{"formula": "SrBON", "sg": "#161", "case": "gap: HSE06, wavelength: 589, thickness: 500", "xc": "r²SCAN with independent particles and HSE06's gap, where absorption reaches 1 per μm", "remark": "0.65 eV above the gap", "threshold energy hν for an absorption coefficient of 1 per micron [eV]": 5.38}
{"formula": "Pt15TcPS15", "sg": "P1", "xc": "r2SCAN", "bulk modulus K [GPa]": 158}
{"formula": "Pr4Ga2O9", "sg": "P21/c", "case": "neutral O vacancy, O-rich", "xc": "r2SCAN", "energy of formation [eV]": 4.2}
{"formula": "Tl2Cd13Te16 (100)", "sg": "#115", "xc": "r²SCAN+rVV10", "remark": "may be polar", "surface energy per unit area [J m-2]": 0.4}
{"formula": "TbNb4S8 (0001)", "sg": "#194", "xc": "RPBE", "remark": "on (0001), nearest to Tb", "RPBE activation energy for CO2 dissociation from the gas phase [eV]": 0.78, "RPBE activation energy for CO2* dissociation [eV]": 1.79, "ETS for CO2 dissociation in RPBE [eV]": 0.78, "RPBE energy of CO2 fragments coadsorbed on neighboring sites [eV]": 0.63}
{"formula": "ZnBeO2", "sg": "#230", "case": "ion: O, by: vacancy, directions: 3", "xc": "r²SCAN (on a learned potential's structures, which DFT didn't relax again where its forces were small, with any size correction from that potential's own relaxations)", "3D O vacancy migration barrier [eV]": 1.32}
{"formula": "germanium selenide", "sg": "#31", "xc": "r²SCAN+D4", "shear modulus of elasticity [GPa]": 16, "Young's modulus E [GPa]": 37}
{"formula": "GaSnF7", "sg": "#74", "xc": "r2SCAN", "bulk modulus K [GPa]": 33}
{"formula": "Ni9Pt", "sg": "#139", "xc": "r2SCAN", "maximum local moment m_max [μB]": 0.88, "magnetic polarization J [T]": 0.73, "abs(P(EF)) [%]": 78}
{"formula": "Mo2Os3Si", "sg": "#194", "xc": "LDA", "shear modulus of elasticity [GPa]": 96, "Young's modulus E [GPa]": 262}
{"formula": "ScNi4As2", "sg": "#65", "case": "C at an interstitial site", "xc": "r2SCAN", "binding energy Eb of one inserted C atom [eV]": -0.85, "ΔV on adding one C atom [Å^3]": 8.3, "C-induced change in net cell magnetic moment (one atom added) [μB]": 0.00}
{"formula": "Ta2NbVC4", "sg": "#59", "xc": "r2SCAN", "magnetic moment [μ_B/atom]": 0.0}